- Rb5AgTe3 (space group P-62m): r2SCAN meta-GGA unit-cell edge length a 9.814 Å, lattice constant c 5.308 Å, volumetric mass density 3.443 g/cc, mean nearest-neighbour distance 3.252 Å, smallest first-neighbour distance of tellurium 2.798 Å, distance from Te to its farthest first-shell neighbor 2.798 Å